First-principles data

crystal	case	method	remark	result
gaseous SiCl3(hfac)	name: trichloro(hexafluoroacetylacetonato)silane	binary-encounter-Bethe (BEB) theory on Hartree-Fock orbitals with an ωB97M-V threshold	not checked against measurements	total electron-impact ionization cross section Q_ion(12 eV) 0.123 Å²; total electron-impact ionization cross section Q_ion(15 eV) 1.20 Å²; total electron-impact ionization cross section Q_ion(20 eV) 4.79 Å²; total electron-impact ionization cross section Q_ion(30 eV) 12.5 Å²; total electron-impact ionization cross section Q_ion(50 eV) 20.9 Å²; total electron-impact ionization cross section Q_ion(70 eV) 24.0 Å²
gaseous BMe2(NSi2H6)	name: (disilylamino)dimethylborane	binary-encounter-Bethe (BEB) theory on G0W0 levels//ωB97X-D3(BJ)	not checked against measurements	total electron-impact ionization cross section Q_ion(12 eV) 0.293 Å²; total electron-impact ionization cross section Q_ion(15 eV) 2.36 Å²; total electron-impact ionization cross section Q_ion(20 eV) 7.12 Å²; total electron-impact ionization cross section Q_ion(30 eV) 13.6 Å²; total electron-impact ionization cross section Q_ion(50 eV) 18.3 Å²; total electron-impact ionization cross section Q_ion(70 eV) 19.0 Å²
gaseous MoF5(NiPr2)	name: (diisopropylamido)pentafluoromolybdenum	binary-encounter-Bethe (BEB) theory on G0W0 levels//ωB97X-D3(BJ)	not checked against measurements	total electron-impact ionization cross section Q_ion(12 eV) 0.143 Å²; total electron-impact ionization cross section Q_ion(15 eV) 1.37 Å²; total electron-impact ionization cross section Q_ion(20 eV) 6.80 Å²; total electron-impact ionization cross section Q_ion(30 eV) 16.0 Å²; total electron-impact ionization cross section Q_ion(50 eV) 24.7 Å²; total electron-impact ionization cross section Q_ion(70 eV) 27.7 Å²
gaseous Ni(OH)2	name: dihydroxonickel	binary-encounter-Bethe (BEB) theory on G0W0 levels//ωB97X-D3(BJ)	not checked against measurements	total electron-impact ionization cross section Q_ion(12 eV) 0.118 Å²; total electron-impact ionization cross section Q_ion(15 eV) 0.904 Å²; total electron-impact ionization cross section Q_ion(20 eV) 2.34 Å²; total electron-impact ionization cross section Q_ion(30 eV) 4.45 Å²; total electron-impact ionization cross section Q_ion(50 eV) 6.60 Å²; total electron-impact ionization cross section Q_ion(70 eV) 7.41 Å²
gaseous TeO2	name: tellurium dioxide	binary-encounter-Bethe (BEB) theory on Hartree-Fock orbitals with an ωB97M-V threshold	not checked against measurements	total electron-impact ionization cross section Q_ion(12 eV) 0.0781 Å²; total electron-impact ionization cross section Q_ion(15 eV) 0.624 Å²
gaseous GaO	name: gallium monoxide	binary-encounter-Bethe (BEB) theory on Hartree-Fock orbitals with an ωB97M-V threshold	not checked against measurements	total electron-impact ionization cross section Q_ion(12 eV) 0.336 Å²; total electron-impact ionization cross section Q_ion(15 eV) 1.03 Å²; total electron-impact ionization cross section Q_ion(20 eV) 2.08 Å²; total electron-impact ionization cross section Q_ion(30 eV) 3.35 Å²; total electron-impact ionization cross section Q_ion(50 eV) 4.42 Å²; total electron-impact ionization cross section Q_ion(70 eV) 4.71 Å²
gaseous SnBr4	name: tin tetrabromide	binary-encounter-Bethe (BEB) theory on G0W0 levels//ωB97X-D3(BJ)	not checked against measurements	total electron-impact ionization cross section Q_ion(12 eV) 0.625 Å²; total electron-impact ionization cross section Q_ion(15 eV) 4.15 Å²; total electron-impact ionization cross section Q_ion(20 eV) 9.53 Å²; total electron-impact ionization cross section Q_ion(30 eV) 15.8 Å²; total electron-impact ionization cross section Q_ion(50 eV) 19.9 Å²; total electron-impact ionization cross section Q_ion(70 eV) 20.0 Å²
gaseous GeCl3(OMe)	name: trichloro(methoxy)germane	binary-encounter-Bethe (BEB) theory on Hartree-Fock orbitals with an ωB97M-V threshold	not checked against measurements	total electron-impact ionization cross section Q_ion(12 eV) 0.0816 Å²
gaseous SiEt3Cl	name: chlorotriethylsilane	binary-encounter-Bethe (BEB) theory on G0W0 levels//ωB97X-D3(BJ)	not checked against measurements	total electron-impact ionization cross section Q_ion(12 eV) 0.481 Å²; total electron-impact ionization cross section Q_ion(15 eV) 3.11 Å²; total electron-impact ionization cross section Q_ion(20 eV) 9.05 Å²; total electron-impact ionization cross section Q_ion(30 eV) 17.5 Å²; total electron-impact ionization cross section Q_ion(50 eV) 23.9 Å²; total electron-impact ionization cross section Q_ion(70 eV) 25.0 Å²
gaseous B(SiH3)3	name: tris(silyl)borane	binary-encounter-Bethe (BEB) theory on G0W0 levels//ωB97X-D3(BJ)	not checked against measurements	total electron-impact ionization cross section Q_ion(12 eV) 0.578 Å²; total electron-impact ionization cross section Q_ion(15 eV) 3.03 Å²; total electron-impact ionization cross section Q_ion(20 eV) 7.47 Å²; total electron-impact ionization cross section Q_ion(30 eV) 13.1 Å²; total electron-impact ionization cross section Q_ion(50 eV) 16.3 Å²; total electron-impact ionization cross section Q_ion(70 eV) 16.2 Å²
gaseous NiCl2(NH3)	name: amminedichloronickel	binary-encounter-Bethe (BEB) theory on G0W0 levels//ωB97X-D3(BJ)	not checked against measurements	total electron-impact ionization cross section Q_ion(12 eV) 0.447 Å²; total electron-impact ionization cross section Q_ion(15 eV) 2.16 Å²; total electron-impact ionization cross section Q_ion(20 eV) 4.86 Å²; total electron-impact ionization cross section Q_ion(30 eV) 8.76 Å²; total electron-impact ionization cross section Q_ion(50 eV) 12.2 Å²; total electron-impact ionization cross section Q_ion(70 eV) 13.0 Å²
gaseous AlH2(OSiMe3)	name: dihydrido(trimethylsiloxo)aluminium	binary-encounter-Bethe (BEB) theory on G0W0 levels//ωB97X-D3(BJ)	not checked against measurements	total electron-impact ionization cross section Q_ion(12 eV) 0.414 Å²; total electron-impact ionization cross section Q_ion(15 eV) 2.27 Å²; total electron-impact ionization cross section Q_ion(20 eV) 6.79 Å²; total electron-impact ionization cross section Q_ion(30 eV) 12.8 Å²; total electron-impact ionization cross section Q_ion(50 eV) 17.4 Å²; total electron-impact ionization cross section Q_ion(70 eV) 18.2 Å²
gaseous Si(CF3)2	name: bis(trifluoromethyl)silicon	binary-encounter-Bethe (BEB) theory on G0W0 levels//ωB97X-D3(BJ)	not checked against measurements	total electron-impact ionization cross section Q_ion(12 eV) 0.150 Å²; total electron-impact ionization cross section Q_ion(15 eV) 0.619 Å²; total electron-impact ionization cross section Q_ion(20 eV) 2.24 Å²; total electron-impact ionization cross section Q_ion(30 eV) 6.12 Å²; total electron-impact ionization cross section Q_ion(50 eV) 10.3 Å²; total electron-impact ionization cross section Q_ion(70 eV) 12.1 Å²
gaseous Nb(CF3)Cl4	name: tetrachloro(trifluoromethyl)niobium	binary-encounter-Bethe (BEB) theory on G0W0 levels//ωB97X-D3(BJ)	not checked against measurements	total electron-impact ionization cross section Q_ion(12 eV) 0.0922 Å²; total electron-impact ionization cross section Q_ion(15 eV) 1.99 Å²; total electron-impact ionization cross section Q_ion(20 eV) 6.80 Å²; total electron-impact ionization cross section Q_ion(30 eV) 13.9 Å²; total electron-impact ionization cross section Q_ion(50 eV) 20.2 Å²; total electron-impact ionization cross section Q_ion(70 eV) 21.9 Å²
gaseous LaCl3(CO)	name: carbonyltrichlorolanthanum	binary-encounter-Bethe (BEB) theory on Hartree-Fock orbitals with an ωB97M-V threshold	not checked against measurements	total electron-impact ionization cross section Q_ion(12 eV) 0.323 Å²; total electron-impact ionization cross section Q_ion(15 eV) 2.75 Å²; total electron-impact ionization cross section Q_ion(20 eV) 6.68 Å²; total electron-impact ionization cross section Q_ion(30 eV) 11.8 Å²; total electron-impact ionization cross section Q_ion(50 eV) 16.0 Å²; total electron-impact ionization cross section Q_ion(70 eV) 16.9 Å²
gaseous MoO2Cl2(OH2)	name: aquadichlorodioxomolybdenum	binary-encounter-Bethe (BEB) theory on Hartree-Fock orbitals with an ωB97M-V threshold	not checked against measurements	total electron-impact ionization cross section Q_ion(12 eV) 0.0316 Å²
gaseous Sn(CH2SiMe3)Cl3	name: trichloro(trimethylsilylmethyl)tin	binary-encounter-Bethe (BEB) theory on G0W0 levels//ωB97X-D3(BJ)	not checked against measurements	total electron-impact ionization cross section Q_ion(12 eV) 0.372 Å²; total electron-impact ionization cross section Q_ion(15 eV) 3.78 Å²; total electron-impact ionization cross section Q_ion(20 eV) 11.1 Å²; total electron-impact ionization cross section Q_ion(30 eV) 21.0 Å²; total electron-impact ionization cross section Q_ion(50 eV) 28.3 Å²; total electron-impact ionization cross section Q_ion(70 eV) 29.3 Å²
gaseous CF3CH2	name: 2,2,2-trifluoroethyl radical	binary-encounter-Bethe (BEB) theory on G0W0 levels//ωB97X-D3(BJ)	not checked against measurements	total electron-impact ionization cross section Q_ion(12 eV) 0.0580 Å²; total electron-impact ionization cross section Q_ion(15 eV) 0.215 Å²; total electron-impact ionization cross section Q_ion(20 eV) 1.14 Å²; total electron-impact ionization cross section Q_ion(30 eV) 3.43 Å²; total electron-impact ionization cross section Q_ion(50 eV) 5.97 Å²; total electron-impact ionization cross section Q_ion(70 eV) 7.01 Å²